Simulation summary

Task: estimate the r2SCAN+SOC result for an Ag atom occupying a Mg lattice site (Ag_Mg) in MgLaSn (P63/mmc, #194) (on 1 of 12 sublattice sites).
Answer: substitutional energy -0.1 eV

Q: What does MACE-MPA-0 (machine-learned potential) give for a Ga atom occupying an In lattice site (Ga_In) (site 3 of 4) in ordered In0.5Al0.5P0.875As0.125 (Pm, #6) (on 1 of 8 sublattice sites)?
A: The substitutional energy is -0.4 eV.